A metal with a share of the trapped electrons at interstitial H (charge -1; with two electrons trapped on metals) in low-density amorphous InGaZnO₄ (5.24 g/cm³) was studied in HSE06 ΔSCF on r2SCAN geometries (remark: not checked against measurements; a learned potential made the glass; without the cell's charged background, about 0.2 eV higher per unit of positive charge; some sites may ionize in a larger cell; most sites include a lasting rearrangement of the glass; most sites are probably less stable than at charge +1), where its Zn 2p XPS binding-energy shift from the element's average in the defect-free film (mean over 5 Zn-occupied sites) equals 0.11 eV, its lower end of the range of Zn 2p binding-energy shifts ΔEb at 5 Zn sites (zero at the Zn mean of the film without defects) equals -0.25 eV and its Zn 2p core-level binding energy shift relative to the Zn average in the defect-free film (maximum over 5 sites where the atom is Zn) equals 0.63 eV.
Within r2SCAN meta-GGA, an O atom (bonded to 4 In; 3.73 Å from the defect) at interstitial H (charge +1; as a hydroxyl; nearest metals Zn at 2.3 Å, In at 2.4 Å, In at 2.6 Å, In at 2.7 Å and In at 3.5 Å) in amorphous In-Ga-Zn oxide (In:Ga:Zn = 3:2:1) (remark: not checked against measurements; a learned potential made the glass; without the cell's charged background, about 0.2 eV higher per unit of positive charge; with the core hole its sign may differ) is found to have an initial-state O 1s core-level binding energy shift relative to the O average in the defect-free film of 0.21 eV and a defect-induced initial-state shift in the O 1s binding energy of the same atom of 0.02 eV.
The reaction 1/2 F2(g) → F(surface) on initially clean HfN(100) after adsorption of 7.4 F atoms per nm² (0.81 nm² cell) was studied in r2SCAN+rVV10 (remark: not checked against measurements; r2SCAN+rVV10's magnetism here may be an artefact), where its coverage-averaged reaction energy, 0 → this coverage equals -5.34 eV and its average reaction energy from 4.9 per nm² to this coverage equals -5.04 eV.
Within r2SCAN meta-GGA, a Ga atom (bonded to 4 O; to 5 O without the defect; 3.86 Å from the defect) at interstitial H (charge -1; as a hydroxyl; nearest metals Ga at 2.4 Å, Ga at 2.5 Å, Ga at 2.8 Å, Ga at 3.0 Å and Ga at 3.2 Å) in a-Ga-Zn-O (cation ratio Ga:Zn = 5:1) (remark: not checked against measurements; a learned potential made the glass; metals trap two of the electrons; includes a lasting rearrangement of the glass; without the cell's charged background, about 0.2 eV higher per unit of positive charge; with the core hole its sign may differ) is found to have an initial-state Ga 1s core-level binding energy shift relative to the Ga average in the defect-free film of 0.20 eV and a defect-induced initial-state shift in the Ga 1s binding energy of the same atom of 0.32 eV.
Within r2SCAN on r2SCAN+rVV10 geometries, a slab model of the tetragonal ZrO₂ (101) surface (P42/nmc, free-standing, 6 cation layers) (indexed on a 3.6 × 3.6 × 5.2 Å cell, bare, doped with 1 La for Zr and 1 F for O per 45 Å² cell, dopants in the second cation layer) (remark: not checked against measurements) is found to have an E_sol, La from hexagonal La₂O₃ and HF, monoclinic ZrO₂ and H₂O given off of -1.114 eV per La and a dopant-induced shift in the vacuum-level step ΔE_vac (dopant side minus far side) of 0.29 eV.
The reaction Li(SCH3)* → Li vacancy + Li(SCH3)(g) at a top Li atom (originally bonded to 5 F) on LiF(100) (1.18 nm² cell) was studied in RPBE//r2SCAN+rVV10 (remark: not checked against measurements), where its desorption energy of the volatile etch product equals 2.28 eV.
Within RPBE//rev-vdW-DF2, CHC(O)CCHO(ads) on Ir(100) (remark: the same calculation in rev-vdW-DF2 missed its lab check) is found to have an energy of formation from CH₄(g), H₂O(g) and H₂(g) of 5.89 eV.
Within r2SCAN meta-GGA, a Ga dangling bond (backed by three N) near the interface of Al2SiO5 on GaN(0001) (0.9 Å into the GaN from interface 1, the Ga face, (0001), of GaN against Al2SiO5, total charge 0, reaction: among the atoms of Ga• + H2, a step that breaks H-H and forms Ga-H) (remark: one path at one site in one model; a more direct path may be much lower; the end was held apart, and is no minimum; not checked against measurements) is found to have a barrier height for the reverse reaction of 0.19 eV.
a ferroelectric o-phase (Pca21) ZrO₂ (001) layer between two grounded Ti-terminated TiN (111) contacts (8 cation planes thick, rock-salt TiN strained to fit the film, abrupt single-domain model, polarization counted from cubic fluorite, with 1/2 O removed for each outermost cation at its top interface, polarized away from the top interface) was studied in LDA on r2SCAN+rVV10 geometries (remark: not checked against measurements; a band edge is near the Fermi level in r2SCAN+rVV10, so carriers may spill into the film in the reference capacitor; electrons in the film probably pin an interface's barrier in the reference capacitor), where its change in electron barrier height at the top interface relative to the stoichiometric interface equals -0.02 eV.
Within r2SCAN meta-GGA, a Ga vacancy with added 3 H near the interface of pseudomorphic Al0.25Ga0.75N on GaN(0001) (4.2 Å into the Al0.25Ga0.75N from interface 1, the Ga face, (0001), of GaN against Al0.25Ga0.75N) (remark: one site in one model; not checked against measurements) is found to have a binding energy (positive if bound) relative to 3 separate atoms of interstitial H 5.0 Å into the Al0.25Ga0.75N (Fermi level at mid-gap of GaN) of 9.90 eV and a binding energy (positive if bound) relative to 3 separate atoms of interstitial H 5.0 Å into the Al0.25Ga0.75N (Fermi level at the CBM of GaN) of 9.68 eV.
Within r2SCAN+rVV10, an O atom (bonded to C and Si; one of 3 alike) of intact adsorbed (3-aminopropyl)triethoxysilane on bare Cu(111) slab (coverage 0.67 per nm²) is found to have an oxygen–carbon bond length of 1.43 Å, an oxygen–silicon bond length of 1.63 Å and a height above the topmost non-hydrogen atom of the adsorbate-free surface of 4.4 Å.
A sulfur–zinc defect pair (S_N–Zn_Al) in aluminum nitride (charge +1, spin 1/2, about Cs symmetry, nucleus: N with 3 Al at 1.85 to 1.89 Å and 1 Zn at 1.91 Å, 3.36 Å from the atom with the most spin, mean of 2 alike) was studied in DD-PBE0 on HSE06 geometries, where its ¹⁴N isotropic hyperfine coupling constant equals 1.01 MHz, its ¹⁴N dipolar HFCC A_dip (A∥ = A_iso + 2A_dip) equals 2.84 MHz, its quadrupolar coupling constant CQ for nitrogen-14 equals 1.11 MHz and its atomic spin population (Voronoi partitioning) equals 0.051 electrons.
Within LDA on r2SCAN+rVV10 geometries, a free-standing (001) film of 6 cation layers cut from monoclinic (P21/c) ZrO2 (2×1 cell, bare, doped with 2 Nd for Zr and 1 O vacancy per 54 Å² cell, dopants in the middle layers) (remark: not checked against measurements; the doped film is only metastable; includes a rearrangement of a face) is found to have a Nd solution energy with hexagonal Nd₂O₃ as source and monoclinic ZrO₂ as sink of 0.224 eV per Nd and a magnitude of the dopant-induced change in the vacuum potential step across the slab of 0.51 eV.
An O atom (bonded to 4 Zn; 2.85 Å from the defect) at an O vacancy holding one H (charge -1; as H on metal; the missing O was bonded to 1 Ga and 3 Zn; nearest metals Zn at 1.3 Å, Ga at 1.7 Å, Zn at 2.0 Å, Zn at 2.1 Å and Zn at 3.2 Å) in a-Ga-Zn-O (cation ratio Ga:Zn = 1:2) was studied in LAK on r2SCAN geometries (remark: such values missed their lab check; a learned potential made the glass; it may ionize in a larger cell; metals trap two of the electrons, and in HSE06 such forms are almost never as stable as charge +1), where its ¹⁷O quadrupole coupling C_Q (eQV_zz/h) equals 5.36 MHz.
Within rev-vdW-DF2//r2SCAN+rVV10, the reaction Si(SiH3)4(g) → Si(SiH3)3* + SiH3* (dissociative adsorption) at two bonded surface atoms (bare Ge and bare Ge) on otherwise hydrogen-covered germanium (110) surface (1.36 nm² cell) (remark: not checked against measurements) is found to have an adsorption energy of the reactant before it reacts (negative values mean binding) of -0.51 eV and an energy of reaction, from isolated reactants to product of -1.42 eV.
Within r2SCAN on HSE06 geometries, interstitial H next to interstitial H in rutile TiO2 in P42/mnm (charge 0, spin 1, about C1 symmetry, nucleus: O with 3 Ti at 1.87 to 2.03 Å, 7.12 Å from the atom with the most spin) (remark: in a test radical the isotropic part was over 25% off the all-electron value) is found to have an isotropic ¹⁷O HFCC of 1.84 MHz and an anisotropic part b of the ¹⁷O hyperfine interaction (A∥ = a_iso + 2b) of -0.99 MHz.
Within r2SCAN+rVV10, the 8-formula-unit SrTiO₃ perovskite supercell with 6 Ba substituted for Sr and 6 Hf for Ti (one quasi-random cell, stress-free, space group Cm) (remark: not checked against measurements) is found to have a fraction of O character at the top of the valence band of 0.99, a normalized projection of the CBM onto Ti atoms of 0.74, a normalized projection of the CBM onto Hf atoms of 0.14 and a normalized projection of the CBM onto O atoms of 0.10.
Within r2SCAN meta-GGA, O trapped at a vacancy of Ni in NiSi2 in Fm-3m (remark: not checked against measurements) is found to have a log10 of the vacancy-to-host-atom ratio at which half of the oxygen is trapped at 100 °C of -15.5, a log10 of the vacancy-to-host-atom ratio at which half of the oxygen is trapped at 400 °C of -8.8 and a log10 of the vacancy-to-host-atom ratio at which half of the oxygen is trapped at 800 °C of -5.8.
Within harmonic transition-state theory on rev-vdW-DF2, the reaction Si2H6* → 2 SiH3* on Si-terminated IrSi(011) (axes b < a < c) precovered with 2.5 CH2CHCH2 per nm² (1.57 nm² cell) (remark: this method missed its lab check on clean surfaces' barriers; it may split as it lands; the path may rise further; only an estimate, as no saddle converged) is found to have a 200 °C forward rate constant, log10(k/s⁻¹) of 8.7, a 300 °C forward rate constant, log10(k/s⁻¹) of 9.0 and a 400 °C forward rate constant, log10(k/s⁻¹) of 9.3.
A Ge atom (bonded to 3 Ge at 2.48 to 2.50 Å; 0.0 Å from the defect's centre; 0.5 Å into the Ge from the interface) at a Ge dangling bond (backed by three Ge) (charge -1; 0.5 Å into the Ge from the interface) in a stack of GeO2 on Ge(111) was studied in PBEsol ΔSCF on HSE06 geometries (remark: atoms' shifts narrowly missed their lab check; one small model of the interface), where its Ge 2p core-level shift relative to the mean binding energy inside defect-free Ge equals -0.99 eV, its initial-state contribution to the Ge 2p core-level shift relative to the mean line position inside the defect-free Ge equals -1.06 eV and its final-state component of the Ge 2p CLS (vs. defect-free Ge interior average) equals 0.07 eV.
Within r2SCAN+rVV10, RuCp2 adsorbed on β-Si3N4(10-10) with 4.5 NH2 and 4.5 NH per nm² (coverage 0.76 per nm², intact) is found to have an E_def(surface) of 0.05 eV, an adsorbate strain energy (distortion/interaction analysis) of 0.01 eV, an interaction energy of the deformed adsorbate and surface of -0.91 eV and a non-local dispersion part of the adsorption energy of -0.60 eV.
Al (isolated adatom) on ZrO₂ (monoclinic, bare (1̄11) face) was studied in HSE06//r2SCAN+rVV10 (remark: the same calculation in r2SCAN+rVV10 missed its lab check on barriers), where its ΔE_hop, easy direction equals 0.953 eV and its Ed (hopping, second easiest direction) equals 1.100 eV.
Within r2SCAN meta-GGA, an In atom (bonded to 6 O; 3.95 Å from the defect) at an O vacancy holding two H (charge 0; as two H on metals; the missing O was bonded to 1 In and 2 Ga; nearest metals Ga at 2.0 Å, Ga at 2.2 Å, In at 2.7 Å, In at 3.4 Å and In at 3.6 Å) in amorphous InGaZnO_x (In/Ga/Zn molar ratio 3/1/1) (remark: not checked against measurements; a learned potential made the glass; with the core hole its sign may differ) is found to have an initial-state In 1s core-level binding energy shift relative to the In average in the defect-free film of -0.10 eV and a defect-induced initial-state shift in the In 1s binding energy of the same atom of 0.11 eV.
A silicon–vacancy defect pair (Si_Hf–V_O) in baddeleyite-type hafnium oxide (on the O site with 3 Hf neighbours at a mean 2.08 Å, net spin 0 μB at charge +2 and 1 μB at charge +1) was studied in r2SCAN meta-GGA (remark: one charge is never the lowest (negative U); such values missed their lab check), where its Franck–Condon relaxation energy in charge state +2 after a vertical transition from charge state +1 equals 1.37 eV, its Huang–Rhys S of the final charge state +2 after a vertical transition at the geometry of charge state +1 equals 57, its 1D effective phonon energy ħΩ, charge +2, +2/+1 CCD equals 20 meV, its Franck–Condon relaxation energy in charge state +1 after a vertical transition from charge state +2 equals 1.17 eV, its Huang–Rhys S of the final charge state +1 after a vertical transition at the geometry of charge state +2 equals 47 and its 1D effective phonon energy ħΩ, charge +1, +2/+1 CCD equals 20 meV.
An ordered monolayer of the phosphonic acid C12H27O3P (R-PO(OH)2 → RPO3H* + H*, R = dodecyl, H* on a surface anion) on bare tetragonal SrTiO3(001), TiO2-ended (2.2 molecules per nm², 2 per cell) was studied in r2SCAN+rVV10 on rev-vdW-DF2 geometries (remark: this kind of calculation missed its lab check; such changes were mostly too negative), where its surface-dipole contribution to the work function change on coating (vacuum-level step, no band bending) equals -0.62 eV.
Within r2SCAN+rVV10//rev-vdW-DF2, the reaction cyclo[CCHCHCHCH]* → cyclo[CCCHCHCH]* + H* on Al/Cu-terminated θ-CuAl2(101) (remark: not checked against measurements) is found to have a ΔE_rxn (species adsorbed separately) of 0.05 eV.
a shorted capacitor of tetragonal (P4mm) PbZr0.5Ti0.5O3 (001) between O-ended RuO2(101) electrodes (11 cation planes thick, ending in (Zr,Ti)O2, ordered alloy, rutile RuO2 strained to fit the film, abrupt single-domain model) was studied in r2SCAN+rVV10 (remark: not checked against measurements; the electrode is strained by up to 5.5%; an electrode reconstructed; sensitive to spin), where its D at the film center equals 63.0 μC cm⁻².
Within LAK on r2SCAN geometries, an O atom (bonded to 3 Ga at 1.84 to 2.13 Å) in amorphous InGaZnO_x (In/Ga/Zn molar ratio 1/4/1) (defect-free, quenched sample 8) (remark: such values missed their lab check; a learned potential made the glass) is found to have a ¹⁷O quadrupole coupling C_Q (eQV_zz/h) of 5.70 MHz.
An O atom (bonded to 3 In at 2.08 to 2.23 Å) in amorphous In2O3 (defect-free, quenched sample 7) was studied in LAK on r2SCAN geometries (remark: such values missed their lab check; a learned potential made the glass), where its ¹⁷O quadrupole coupling C_Q (eQV_zz/h) equals -3.32 MHz.
Within r2SCAN with HSE06 band edges, substitutional nickel on the zinc site (Ni_Zn) in zinc orthostannate in No. 91 (on the 4a site with 6 O neighbours at a mean 2.13 Å) (remark: less sure for a partly filled d or f shell; the host's gap may be too narrow; this method missed its lab check) is found to have a charge-state transition level (2+/+) referenced to the VBM of 0.97 eV, a charge-state transition level (2+/+) under the CBM of 2.30 eV, a charge-state transition level (+/0) referenced to the VBM of 1.45 eV and a charge-state transition level (+/0) under the CBM of 1.82 eV.
an antiparallel bilayer of MgCl2 on PtSe2 in AbC BaC stacking (sites lettered from the bottom, anions in capitals, strained to a common lattice) was studied in HSE06 on r2SCAN+rVV10 geometries (remark: not checked against measurements), where its calculated band gap equals 1.90 eV.
cyclo[C(CH₃)N(CH₃)SiN(CH₃)]* ring-opening to SiN(C(CH₃)(NCH₃))(CH₃)* over Co(0001) was studied in harmonic transition-state theory on r2SCAN+rVV10//rev-vdW-DF2 (remark: the same calculation in rev-vdW-DF2 missed its lab check on barriers), where its 200 °C forward rate constant, log10(k/s⁻¹) equals 10.5, its 300 °C forward rate constant, log10(k/s⁻¹) equals 10.9, its 400 °C forward rate constant, log10(k/s⁻¹) equals 11.2 and its lg(k_rev/s⁻¹) at 300 °C equals 7.2.